First-principles data

hexagonal lanthanum(III) oxide, zinc on the lanthanum site, charge -2, spin 1/2, about Cs symmetry, nucleus: La with 7 O at 2.39 to 2.73 Å, 5.54 Å from the atom with the most spin by PBEsol on HSE06 geometries (remark: this charge is never the stable one; the isotropic part lacks core polarization) => isotropic ¹³⁹La hyperfine coupling a 34.5 MHz, axial ¹³⁹La hyperfine coupling b (A∥ = a + 2b) 1.00 MHz